Computed values

Compound & Case & Method & Remark & Quadrupolar coupling constant χ of oxygen-17 [MHz] \\
\hline
monoclinic ZrO$_2$ & $\mathrm{As_{O}}$, charge +2, spin 1/2, on the O site with 3 Zr at a mean 2.09 Å, about C1 symmetry, nucleus: O with 3 Zr at 2.10 to 2.23 Å and 1 As at 2.28 Å, 2.28 Å from the atom with the most spin & PBEsol on HSE06 geometries & this charge is never the stable one; the sign means little, as η is near 1 & 1.88 \\